Calculated properties

crystal	space group	case	theory	remark	result	experimental value
Sr2Si3O8	P21	-	HSE06	-	computed lowest direct bandgap 6.21 eV; computed energy gap including spin-orbit interaction 6.21 eV; ρ_calc 3.41 g/cm3; energy above the convex hull of competing phases 24 meV per atom	-
ScAlWO₆	P3̄1c, trigonal	-	HSE06	-	computed lowest direct bandgap 4.40 eV; computed energy gap including spin-orbit interaction 4.29 eV	-
BaAs₂N₄	I422, tetragonal	-	HSE06	-	computed lowest direct bandgap 4.01 eV; computed energy gap including spin-orbit interaction 4.01 eV; ρ_calc 4.76 g/cm3; energy above the convex hull of competing phases 483 meV per atom	-
wurtzite zinc(II) selenide	-	-	HSE06	-	computed lowest direct bandgap 2.51 eV	band gap = 2.8 eV (wurtzite)
Ge₁₁Se₂₀F₄	P4̄, tetragonal	-	HSE06	-	computed lowest direct bandgap 2.53 eV	-
Tl₂TiO₅	Pbam, orthorhombic	-	HSE06	-	computed lowest direct bandgap 1.90 eV; computed energy gap including spin-orbit interaction 1.83 eV; ρ_calc 8.76 g/cm3; energy above the convex hull of competing phases 4 meV per atom	-
Ba2MgH2O2	I4/mmm	-	HSE06	-	computed lowest direct bandgap 4.32 eV; computed energy gap including spin-orbit interaction 4.32 eV; ρ_calc 4.72 g/cm3; energy above the convex hull of competing phases 11 meV per atom	-
NdTaO4	P21/c	-	HSE06	4f levels left out	computed lowest direct bandgap 5.33 eV	-
Li₃CuGa₂Al₂Ge₈N₁₆	P1, triclinic	-	HSE06	-	computed lowest direct bandgap 2.75 eV; computed energy gap including spin-orbit interaction 2.74 eV	-
HgSbTeF7	P-1	-	HSE06	-	computed lowest direct bandgap 2.76 eV; computed energy gap including spin-orbit interaction 1.93 eV	-
La₃YO₆	Ia3̄, cubic	-	HSE06	-	computed lowest direct bandgap 4.80 eV; ρ_calc 5.75 g/cm3; energy above the convex hull of competing phases 21 meV per atom	-
Ca₃IrN	Pnma, orthorhombic	-	HSE06	-	computed lowest direct bandgap 0.26 eV; computed energy gap including spin-orbit interaction 0.00 eV	-
strontium ferrate(VI) (SrFeO₄)	P2₁/c, monoclinic	-	r²SCAN+U	-	computed lowest direct bandgap 1.75 eV	-
La(O₂)F	P2₁/m, monoclinic	nonmagnetic calculation	r2SCAN	-	computed lowest direct bandgap 2.93 eV	-
ClO₃F	R3m, rhombohedral	-	HSE06	-	computed lowest direct bandgap 6.94 eV	-
Pb₄BiMg₂Nb₃O₂₀	Cm, monoclinic	-	HSE06	-	computed lowest direct bandgap 1.07 eV; computed energy gap including spin-orbit interaction 1.11 eV	-